Calculations on the reaction Rh(Me-amd)(CO)2* → Rh(Me-amd)(CO)* + CO* on Rh(111) precovered with 7.6 CO per nm² (1.57 nm² cell, Me-amd: N,N'-dimethylacetamidinate) with rev-vdW-DF2 yield a Rh-C distance in the transition state (breaking bond) of 2.58 Å, a magnitude of the transition state's imaginary frequency (rigid slab) of 57 cm-1, a net Bader charge on the adsorbate in the transition state of 0.12 e and a zero-point correction to the forward barrier of -0.02 eV.